Computed values

Compound & Symmetry & Case & Functional & Energy relative to the unstrained cell [meV/atom] & Mean in-plane stress, positive in tension [GPa] \\
\hline
monoclinic FeCo$_{3}$Pt & P2$_{1}$/m, No. 11 & under biaxial strain of +1.5% in the (001) plane, other dimensions fixed & EAM (force field) & 6.144 & 5.435 \\